At the PBEsol+DMFT level, ZrCo3Al2 (P4/mmm) shows a calculated electronic band gap of 0.00 eV.
At the mTASK level, Ba2 O1 P2 Sr2 (I4/mmm) (+2% biaxial strain parallel to (001), zero out-of-plane strain) shows a calculated electronic band gap of 2.20 eV.
According to DFT-LDA, C5 Si3 Ti2 (R3m) has a calculated electronic band gap of 0.93 eV.
At the hybrid DFT (HSE06) level, Hf1 In3 Ir3 Mg3 Zr2 (Imm2) shows a calculated electronic band gap of 1.14 eV.
According to HSE06+D3(BJ), Ag2 Cl6 Zr1 (R-3) (-2% isotropic strain within the (0001) plane) has a calculated electronic band gap of 4.00 eV.
According to HSEsol, Hf2Mn3Ir (R-3m) (-1% biaxial strain in the (11-20) plane) (remark: not the ground state) has a calculated electronic band gap of 0.00 eV.
According to GW (G₀W₀@HSE06), O3 S1 (P21/c) (+2% isotropic strain within the (010) plane) has a calculated electronic band gap of 9.74 eV.
At the DFT (r2SCAN) level, Ba1 Ca2 O2 Sr1 Te2 (P3m1) (+2.4% isotropic strain within the (0001) plane) shows a calculated electronic band gap of 2.66 eV.